Calculated properties

unpassivated clean GaN(10-10) surface, reaction Ga(CH3)3(g) → Ga(CH3)2* + CH3* (dissociative adsorption; Ga(CH3)2 goes to the N atom and CH3 to the Ga atom) at two bonded surface atoms (bare Ga and bare N), surface supercell of 1.32 nm² | ωB97M-V//r2SCAN+rVV10 (remark: not checked against measurements) | E_ads before reaction (negative = bound) -1.75 eV | reaction energy ΔE, separated reactants → product -2.65 eV
Si0.5Ge0.5(100)-(2×1), with one Cl on each dimer atom, after replacing 0.8 Cl per nm² by F, reaction Cl(surface) + 1/2 F2(g) → F(surface) + 1/2 Cl2(g), 1.23 nm² cell | r2SCAN+rVV10 (remark: this method missed its lab check on metals; one random arrangement of the alloy) | avg. reaction energy, zero to current coverage -2.03 eV
amorphous TiO2 surface with an OH density of 4.1 nm⁻², bis(ethylcyclopentadienyl)ruthenium adsorbed on a full inhibitor layer of aniline (bound by aniline + OH* → C6H6N* + H2O; 2.7 per nm²), 1.46 nm² supercell, gas pressure 10 Pa | transition-state theory on rev-vdW-DF2//r2SCAN+rVV10 (remark: not checked against measurements; one patch of a glass that a learned potential made; with estimated vibrations) | log₁₀ of the equilibrium fractional surface coverage of the undissociated molecule at 250 °C, reactions excluded -5.3
Pca2₁ ZrO2 with 6.25% Ce on the cation sites, (001) film, +1% epitaxial strain, one Zr30Ce2O64 SQS supercell | r2SCAN (remark: not checked against measurements) | unit-cell parameter a 5.358 angstrom | lattice parameter b 5.149 angstrom | lattice constant c 5.095 angstrom
gaseous Y(SMe)3⁺, doublet, cation of: tris(methanethiolato)yttrium | ωB97X-D3(BJ) | zero-point vibrational energy (ZPVE) 3.186 eV
one K adatom on free-standing monolayer h-BN with a tetravacancy (one N and its three neighbours removed) whose 6 rim atoms each hold one H | HSE06+rVV10 on r2SCAN+rVV10 geometries (remark: the same calculation in r2SCAN+rVV10 missed its lab check) | Eb at the lowest-energy site, relative to the free atom (positive = bound) 0.25 eV | transition-state energy for penetration relative to the free atom 1.49 eV | ΔE_min (ref. adatom on pristine sheet) -0.06 eV | ETS for penetration vs. adatom on the pristine sheet 1.68 eV
Zr2Al2O7 in the amorphous state, reaction Al-O + H2O → Al-OH + H-O of one molecule with one Al-O bond, for a representative 1.82 Å bond between the Al under attack (bound to 5 O) and the leaving-group O (bound to 1 Al and 2 Zr, at 108° and 136° to the bond) | rev-vdW-DF2 on r2SCAN+rVV10 geometries (remark: not checked against measurements; a learned potential made the glass; other bonds change too; the search is unsure in glasses with a metal) | energy of the unreacted molecule adjacent to the bond vs. the isolated molecule and guest-free glass 1.42 eV
H2S/graphene (freestanding), 0.77 intact molecules per nm² | r2SCAN+rVV10 | adsorption-induced deformation energy of the surface 0.00 eV | adsorbate distortion energy 0.00 eV | E_int between the deformed adsorbate and surface -0.17 eV | non-local dispersion part of the adsorption energy -0.10 eV | change in zero-point vibrational energy on adsorption 0.03 eV | maximum harmonic frequency of the adsorbate 2701 cm-1
OH-terminated amorphous InGaZnO4 (6.9 OH nm⁻²), surface Ga atom (bonded to 3 O, and to Cl of the adsorbate; 1.2 Å below the adsorbate-free surface's top heavy atom) beside reacted SiHCl3 (split into Cl2HSi (on O) and Cl (on Ga)), adsorbed at an areal density of 0.86/nm² | r2SCAN ΔSCF on r2SCAN+rVV10 geometries (remark: its lab check passed, but had no case like this; one small patch, and a learned potential made the glass; the surface is metastable, as it has a lower form; other products may be lower) | Ga 2p3/2 binding energy shift relative to the substrate peak 0.77 eV | initial-state part of BE(Ga 2p3/2) − BE(substrate Ga 2p3/2) 0.47 eV | core-hole screening contribution to the Ga 2p3/2 BE shift relative to the substrate signal 0.30 eV
suspended 6-cation-layer-thick membrane cut parallel to the (101) plane of polar orthorhombic HfO2 (Pmn2_1), indexed with a = 3.4 Å, b = 5.1 Å, c = 3.8 Å, no adsorbates, positive and negative faces defined by the polarization of the unrelaxed slab | r2SCAN+rVV10 (remark: not checked against measurements; the film left that phase as it relaxed, and what it became depends on the search) | distance between cation planes 1 and 2, counting from the positively polarised side 2.644 angstrom | distance between cation planes 2 and 3, counting from the positively polarised side 2.639 angstrom | distance between cation planes 3 and 4, counting from the positively polarised side 2.634 angstrom | distance between cation planes 4 and 5, counting from the positively polarised side 2.639 angstrom | distance between cation planes 5 and 6, counting from the positively polarised side 2.644 angstrom
reaction IrCp(CO)2* → IrCp(CO)* + CO* on Ir(111) | RPBE//rev-vdW-DF2 (remark: this method puts whole depositions too far uphill) | energy of reaction with all species adsorbed separately -0.88 eV
HfI4 on the Si(100)-(2×1):Cl surface, one Cl on every dimer atom, 0.85 intact molecules per nm² | r2SCAN+rVV10 (remark: at best metastable, as a reacted form is lower in r2SCAN+rVV10) | total Bader charge summed over the adsorbate atoms, net of nuclear charge 0.04 e | adsorption-induced change in vacuum level, ΔE_vac 0.05 eV
gaseous TaI3, name: tantalum triiodide | binary-encounter-Bethe (BEB) theory on Hartree-Fock orbitals with an ωB97M-V threshold (remark: not checked against measurements; Hartree-Fock's electronic state may differ from DFT's; a ground state's spin is unsure) | peak electron-impact total ionization cross section (TICS) 19.8 Å² | electron kinetic energy at the ionisation cross-section peak (E_peak) 56 eV
a free-standing (100) film of 2 cation layers cut from polar orthorhombic (Pca21) ZrO2, polar axis c, with 2 H2O taken up on each face per 26 Å² cell | one-shot HSE06 on r2SCAN+rVV10 orbitals and geometries (remark: this method missed its lab check; sensitive to the arrangement of H; the k-mesh can miss a band edge) | E_vac − E_VBM(bulk) averaged over both surfaces 6.89 eV
dissociative electron attachment to gas-phase Ge(O)H yielding H⁻ and GeO | ωB97M-V//ωB97X-D3(BJ) (remark: not checked against measurements) | thermodynamic threshold energy at 0 K -0.16 eV
CH3CCC(CH3)O adsorbed on Co/Si-terminated CoSi2(110) | rev-vdW-DF2 (remark: this method missed its lab check) | binding energy to the surface (negative if bound) -3.11 eV | ΔE_form with CH4, H2O and H2 gases as the energy reference 4.35 eV
Nb [Im-3m], free-standing 1.88 nm thick (110) film, 8 atomic layers | PBEsol on rescaled r2SCAN geometries | electronic density of states at the Fermi energy, N(EF) 1.32 states/(eV atom)
Rh(C2H4)2(acac) adsorbed on Rh(211) precovered with 11.2 B per nm², 1.78 nm² cell, acac: acetylacetonate | rev-vdW-DF2 | q_Bader(ads) -0.33 e | adsorbate-induced work function change -0.80 eV | maximum harmonic vibrational wavenumber of the adsorbate 3111 cm-1
gas-phase dissociative electron attachment e⁻ + SnMe3(acac) → SnMe3⁻ + acac, acac: acetylacetonato | B2GP-PLYP-D3(BJ)//ωB97X-D3(BJ) (remark: not checked against measurements) | thermodynamic threshold energy at 0 K 1.82 eV
O interstitial in amorphous In-Ga-O (In:Ga = 1:2), at a site where it rests at charge 0 as a peroxide ion, with O bonded to Ga at 1.97 Å, Ga at 1.99 Å, and O bonded to Ga at 2.13 Å, In at 2.23 Å, Fermi level at the conduction band minimum, against ½O2 | HISS (remark: a learned potential made the glass; not checked against measurements, and a related check on crystals missed; one site in one model) | defect formation energy E^f[X^q] for q = 0 1.03 eV | defect formation energy E^f[X^q] for q = -2 -1.72 eV
unpassivated clean GaN(10-10) surface, neutral S atom on N's site, surface supercell of 1.32 nm² | r2SCAN+rVV10 (remark: this method missed its lab check; the reference has a trapped carrier, so it depends on that one's depth) | E_seg(6→surface), negative = favourable -2.76 eV | segregation energy from the 6th to the 2nd atomic layer, negative if favorable -0.84 eV | 6th-to-3rd-layer segregation energy, negative when segregation is favoured -0.74 eV | energy change on moving the atom from the sixth to the fourth layer -0.23 eV
dipolar dissociation (DD) channel e⁻ + ZnFBr → F⁻ + [ZnBr]⁺ + e⁻ (gas phase) | r2SCAN-D4//ωB97X-D3(BJ) (remark: not checked against measurements) | thermodynamic threshold energy at 0 K 10.68 eV
bare Ru(0001), reaction RuCpEt(CO)2 → C9H9O2Ru* + H* (by C-H scission; RuCpEt(CO)2 = dicarbonyl(cyclopentadienyl)(ethyl)ruthenium) at a full inhibitor layer of (dimethylamino)trimethylsilane (bound by SiMe3(NMe2) → SiC5H14N* + ½ H2; 1.9 per nm²), 1.57 nm² cell | optB88-vdW//r2SCAN+rVV10 (remark: not checked against measurements; the inhibitors move aside, over an unknown barrier) | reaction energy from the separated reactants to the adsorbed products -0.62 eV
amorphous gallium-zinc oxide (1:2 Ga:Zn), Zn atom (bonded to 4 O; 3.42 Å from the defect) at an O vacancy holding two H (charge +2; as one H on metal and a hydroxyl; the missing O was bonded to 2 Ga and 1 Zn; nearest metals Ga at 1.8 Å, Ga at 1.9 Å, Zn at 2.3 Å, Zn at 2.7 Å and Zn at 3.6 Å) | LAK on r2SCAN geometries (remark: such values missed their lab check; a learned potential made the glass) | zinc-67 quadrupolar coupling C_Q -17.7 MHz